First-principles data

neutral hydrolysis of the Hf–N bond of Hf(OH)3-NHHf(OH)3 (a model cluster for the oxidized hafnium nitride surface) in water, hydrolytic cleavage in neat water with 3 additional explicit waters | r2SCAN-D4/SMD//B3LYP-D4 (remark: this method missed its lab check; includes the metal's uptake of water; the metal may hold too few waters; forms with a further bridge, which can be much lower, were left out) | reactant-complex free energy at 25 °C, referenced to the free reactants -145.7 kJ mol⁻¹ | free energy change from the separate reactants to the Hf-N bond-breaking transition state at 25 °C -99.9 kJ mol⁻¹ | free energy of the product complex with respect to the isolated reactants at 25 °C -199.3 kJ mol⁻¹
cleavage of the Si–O bond by aqueous OH⁻ in the Si(OH)3-OSiH3 cluster model of SiO2, 4 added explicit waters, c(etchant) = 1 mol/L, along the associative path | ωB97M-V/SMD//B3LYP-D4 (remark: this method missed its lab check) | reactant-complex free energy at 25 °C, referenced to the free reactants -22.0 kJ mol⁻¹ | G(TS1) − G(separated reactants) for Si–O bond formation with H transfer at 25 °C 39.2 kJ mol⁻¹ | Gibbs free energy change for forming the intermediate adduct from the separated reactants at 25 °C 2.4 kJ mol⁻¹ | Gibbs free energy of TS2 (Si–O bond cleavage) relative to the separated reactants at 25 °C 25.1 kJ mol⁻¹ | free energy of the product complex with respect to the isolated reactants at 25 °C -16.5 kJ mol⁻¹
aqueous cleavage of the Si-O bond of Si(OH)3-OCH3 (a cluster model of deposited SiO2) by water, neat H₂O, associative path, 3 added explicit H₂O | PBE0-D3(BJ)/SMD//B3LYP-D4 (remark: this method missed its lab check) | reactant-complex free energy at 25 °C, referenced to the free reactants 3.6 kJ mol⁻¹ | free energy of the Si–O bond-forming transition state TS1 relative to the isolated reactants at 25 °C 59.1 kJ mol⁻¹ | Gibbs free energy of the first intermediate (adduct) relative to the separated reactants at 25 °C 57.4 kJ mol⁻¹ | free energy at 25 °C of the second activated complex (3 hydrogen transfers) relative to the sum of the individual reactant free energies 84.0 kJ mol⁻¹ | Gibbs energy ΔG of the 2nd intermediate (addition complex) relative to the infinitely separated reactants at 25 °C 54.8 kJ mol⁻¹ | ΔG(TS3, Si–O cleavage) vs. separated reactants at 25 °C 59.2 kJ mol⁻¹
the aqueous cleavage of the Zn-O bond of Zn(OH)(H2O)2-OIn(OH)2(H2O) (a cluster model of an oxide of In, Ga, Zn or Sn, such as IGZO or ITO) by HF2⁻, 3 further explicit waters, etchant at 1 mol/L, a path on which the metal first binds the new group | ωB97M-V/SMD//B3LYP-D4 (remark: this method missed its lab check; includes the metal's uptake of water; the metal may hold too few waters; forms with a further bridge, which can be much lower, were left out) | reactant-complex free energy at 25 °C, referenced to the free reactants -25.5 kJ mol⁻¹ | free energy of the Zn–F bond-forming transition state TS1 relative to the isolated reactants at 25 °C 1.4 kJ mol⁻¹ | free energy of intermediate 1 (bond not yet cleaved, new ligand other than water bound to the metal) at 25 °C with respect to the separated reactants -38.9 kJ mol⁻¹ | ΔG(separated reactants → transition state 2) for forming the Zn–F bond at 25 °C -23.9 kJ mol⁻¹ | Gibbs free energy change at 25 °C from the separated reactants to the second intermediate, with the bond intact and a new non-water ligand on the metal center -32.3 kJ mol⁻¹ | ΔG(TS3, Zn–O cleavage) vs. separated reactants at 25 °C -2.5 kJ mol⁻¹
HF-induced splitting of the Si–N bond in a water-solvated silicon nitride cluster (Si(NH2)F2-NHSiH3), 3 added explicit waters, c(etchant) = 1 mol/L, along the associative path | LC-ωPBE-D3(BJ)/SMD//B3LYP-D4 (remark: this method missed its lab check) | reactant-complex free energy at 25 °C, referenced to the free reactants 25.0 kJ mol⁻¹ | free energy of activation from the separated reactants to the first transition state at 25 °C (Si–F bond formation with 4 hydrogen transfers) 42.0 kJ mol⁻¹ | Gibbs free energy of the first intermediate (adduct) relative to the separated reactants at 25 °C -44.2 kJ mol⁻¹ | ΔG(separated reactants → transition state 2) for forming the Si–O bond at 25 °C -14.8 kJ mol⁻¹ | Gibbs energy ΔG of the 2nd intermediate (addition complex) relative to the infinitely separated reactants at 25 °C -30.2 kJ mol⁻¹ | ΔG‡ of TS3 (step with 3 H transfers) with respect to the separated reactants at 25 °C -15.4 kJ mol⁻¹
the aqueous cleavage of the Si-Br bond of Si(SiH3)3-Br (a cluster model of silicon after a halogen's etch) by F⁻, 3 further explicit waters, etchant at 1 mol/L, associative path | LC-ωPBE-D3(BJ)/SMD//B3LYP-D4 (remark: this method missed its lab check) | reactant-complex free energy at 25 °C, referenced to the free reactants 55.0 kJ mol⁻¹ | Gibbs free energy change for forming the intermediate adduct from the separated reactants at 25 °C -25.0 kJ mol⁻¹ | free energy of the product complex with respect to the isolated reactants at 25 °C -30.3 kJ mol⁻¹
the aqueous cleavage of the Si-O bond of Si(OSiH3)3-OSiH3 (a cluster model of SiO2) by acid hydrolysis with H3O⁺, 3 further explicit waters, etchant at 1 mol/L, associative path | PBE0-D3(BJ)/SMD//B3LYP-D4 (remark: this method missed its lab check; probably too high, as the hydronium must stay beside the bond) | reactant-complex free energy at 25 °C, referenced to the free reactants 38.6 kJ mol⁻¹ | Gibbs free energy of the first intermediate (adduct) relative to the separated reactants at 25 °C 96.7 kJ mol⁻¹ | relative Gibbs energy of TS2 (hydrogen transfer, 25 °C, separated reactants as zero) 95.5 kJ mol⁻¹ | Gibbs energy ΔG of the 2nd intermediate (addition complex) relative to the infinitely separated reactants at 25 °C 87.6 kJ mol⁻¹ | ΔG(TS3, Si–O cleavage) vs. separated reactants at 25 °C 89.6 kJ mol⁻¹ | free energy of the product complex with respect to the isolated reactants at 25 °C 50.6 kJ mol⁻¹
the aqueous cleavage of the Si-C bond of Si(CH3)2(OH)-CH3 (a cluster model of a low-k organosilicate) by F⁻, 3 further explicit waters, etchant at 1 mol/L, direct path with no adduct | ωB97M-V/SMD//B3LYP-D4 (remark: this method missed its lab check) | reactant-complex free energy at 25 °C, referenced to the free reactants 26.9 kJ mol⁻¹ | Gibbs energy of the transition state relative to the separated reactants (Si-F forms, Si-C breaks and H transfer, 25 °C) 171.4 kJ/mol | free energy of the product complex with respect to the isolated reactants at 25 °C -59.2 kJ mol⁻¹
cleavage of the Si–Ge bond by aqueous HF2⁻ in the SiH2(OH)-Ge(GeH3)3 cluster model of SiGe, 3 added explicit waters, c(etchant) = 1 mol/L, along the associative path | PBE0-D3(BJ)/SMD//B3LYP-D4 (remark: this method missed its lab check) | reactant-complex free energy at 25 °C, referenced to the free reactants 19.4 kJ mol⁻¹ | free energy of activation from the separated reactants to the first transition state at 25 °C (Si–F bond formation with 2 hydrogen transfers) 54.1 kJ mol⁻¹ | Gibbs free energy of the first intermediate (adduct) relative to the separated reactants at 25 °C 39.7 kJ mol⁻¹ | Gibbs energy of the 2nd intermediate with respect to the infinitely separated reactants at 25 °C (bond ruptured, new group attached to the centre) 13.2 kJ mol⁻¹ | Gibbs free energy of TS3 (H transfer) relative to the separated reactants at 25 °C 20.4 kJ mol⁻¹ | free energy of the product complex with respect to the isolated reactants at 25 °C -55.8 kJ mol⁻¹
aqueous-phase Si–H bond breaking induced by the H2F3⁻ ion in the Si native-oxide model cluster Si(OSiH3)3–H, 3 added explicit waters, c(etchant) = 1 mol/L, along the associative path | LC-ωPBE-D3(BJ)/SMD//B3LYP-D4 (remark: this method missed its lab check) | reactant-complex free energy at 25 °C, referenced to the free reactants 38.1 kJ mol⁻¹ | free energy of activation from the separated reactants to the first transition state at 25 °C (Si–F bond formation with 2 hydrogen transfers) 62.8 kJ mol⁻¹ | Gibbs free energy of the first intermediate (adduct) relative to the separated reactants at 25 °C 46.7 kJ mol⁻¹ | ΔG(TS2, Si–F formation + H transfer) vs. separated reactants at 25 °C 86.9 kJ mol⁻¹ | Gibbs energy ΔG of the 2nd intermediate (addition complex) relative to the infinitely separated reactants at 25 °C 60.2 kJ mol⁻¹ | Gibbs energy of the third transition state relative to the separated reactants (Si-H breaks and 3 H transfers, 25 °C) 87.1 kJ/mol
HCl-induced splitting of the Si–N bond in a water-solvated silicon nitride cluster (Si(NH2)3-NHSiH3), 3 extra explicit H2O, [preassociated etchant] = 1 M, associative mechanism | ωB97M-V/SMD//B3LYP-D4 (remark: this method missed its lab check) | reactant-complex free energy at 25 °C, referenced to the free reactants -33.4 kJ mol⁻¹ | free energy of the Si–Cl bond-forming transition state TS1 relative to the isolated reactants at 25 °C 31.2 kJ mol⁻¹ | Gibbs free energy change for forming the intermediate adduct from the separated reactants at 25 °C 24.9 kJ mol⁻¹ | Gibbs free energy of TS2 (Si–N bond cleavage) relative to the separated reactants at 25 °C 31.6 kJ mol⁻¹ | free energy of the product complex with respect to the isolated reactants at 25 °C -44.4 kJ mol⁻¹
the aqueous cleavage of the Hf-O bond of Hf(OH)3-OY(OH)2(H2O) (a cluster model of doped or mixed HfO2) by HF2⁻, 3 further explicit waters, etchant at 1 mol/L, a path on which the metal first binds the new group | ωB97M-V/C-PCM//B3LYP-D4 (remark: this method missed its lab check; includes the metal's uptake of water; the metal may hold too few waters; forms with a further bridge, which can be much lower, were left out) | reactant-complex free energy at 25 °C, referenced to the free reactants -138.1 kJ mol⁻¹ | free energy of the Hf–F bond-forming transition state TS1 relative to the isolated reactants at 25 °C -108.1 kJ mol⁻¹ | free energy of intermediate 1 (bond not yet cleaved, new ligand other than water bound to the metal) at 25 °C with respect to the separated reactants -203.5 kJ mol⁻¹ | relative Gibbs energy of TS2 (hydrogen transfer, 25 °C, separated reactants as zero) -158.4 kJ mol⁻¹ | Gibbs free energy change at 25 °C from the separated reactants to the second intermediate, with the bond intact and a new non-water ligand on the metal center -164.3 kJ mol⁻¹ | free energy of the product complex with respect to the isolated reactants at 25 °C -223.0 kJ mol⁻¹
the aqueous oxidation of the Si-H bond of Si(OSiH3)3-H (a cluster model of silicon's native oxide) by H2O2 with HF, 3 further explicit waters, etchant at 1 mol/L, its parts already together, multistep oxidation | ωB97M-V/C-PCM//B3LYP-D4 (remark: this method missed its lab check) | reactant-complex free energy at 25 °C, referenced to the free reactants 37.1 kJ mol⁻¹ | Gibbs free energy change for forming the intermediate adduct from the separated reactants at 25 °C 88.7 kJ mol⁻¹ | G(TS2) − G(separated reactants) for H–O bond making, Si–H and O–O bond breaking and H transfer at 25 °C 134.5 kJ mol⁻¹ | free energy of the product complex with respect to the isolated reactants at 25 °C -421.1 kJ mol⁻¹
Si–N bond cleavage in SiH2(NH2)–NHSiH3 (cluster model of H-rich nitride or polysilazane) by HF in aqueous solution, 3 added explicit waters, c(etchant) = 1 mol/L, along the associative path | ωB97M-V/C-PCM//B3LYP-D4 (remark: this method missed its lab check) | reactant-complex free energy at 25 °C, referenced to the free reactants 15.9 kJ mol⁻¹ | free energy of the Si–F bond-forming transition state TS1 relative to the isolated reactants at 25 °C 26.9 kJ mol⁻¹ | Gibbs free energy of the first intermediate (adduct) relative to the separated reactants at 25 °C -39.5 kJ mol⁻¹ | relative Gibbs energy of TS2 at 25 °C (forming Si–O bond, 2 H transfers, separated reactants = 0) 23.6 kJ mol⁻¹ | Gibbs energy ΔG of the 2nd intermediate (addition complex) relative to the infinitely separated reactants at 25 °C -43.1 kJ mol⁻¹ | free energy of the product complex with respect to the isolated reactants at 25 °C -71.2 kJ mol⁻¹
aqueous cleavage of the Si-F bond of Si(OSiH3)2(OH)-F (a cluster model of fluorinated SiO2) by water, neat H₂O, associative path, 3 added explicit H₂O | LC-ωPBE-D3(BJ)/SMD//B3LYP-D4 (remark: this method missed its lab check) | reactant-complex free energy at 25 °C, referenced to the free reactants 12.4 kJ mol⁻¹ | free energy of the Si–O bond-forming transition state TS1 relative to the isolated reactants at 25 °C 44.9 kJ mol⁻¹ | Gibbs free energy of the first intermediate (adduct) relative to the separated reactants at 25 °C 32.0 kJ mol⁻¹ | free energy at 25 °C of the second activated complex (3 hydrogen transfers) relative to the sum of the individual reactant free energies 54.9 kJ mol⁻¹ | Gibbs energy ΔG of the 2nd intermediate (addition complex) relative to the infinitely separated reactants at 25 °C 52.1 kJ mol⁻¹ | ΔG‡(TS3) relative to separated reactants (Si–F scission + 2 H transfers, 25 °C) 62.4 kJ mol⁻¹
aqueous-phase oxidation, with HO2⁻ as the oxidant, of the germanium–silicon bond in the Ge(OSiH3)3-SiH3 cluster used to model SiGe under its native oxide, extra explicit H2O: 3, etchant: 1 mol/L, reaction type: multistep oxidation | PBE0-D3(BJ)/SMD//B3LYP-D4 (remark: this method missed its lab check) | reactant-complex free energy at 25 °C, referenced to the free reactants 25.9 kJ mol⁻¹ | Gibbs free energy of the first intermediate (adduct) relative to the separated reactants at 25 °C -5.5 kJ mol⁻¹ | Gibbs energy of the second transition state relative to the separated reactants (Si-O forms and Ge-O breaks, 25 °C) 19.6 kJ/mol | Gibbs energy of the second intermediate relative to the separated reactants (with the bond whole, 25 °C) 1.0 kJ/mol | Gibbs energy of the third intermediate relative to the separated reactants (with the bond broken and nothing in its place, 25 °C) -56.3 kJ/mol | Gibbs energy of the fourth transition state relative to the separated reactants (Ge-O forms and O-O breaks, 25 °C) -17.2 kJ/mol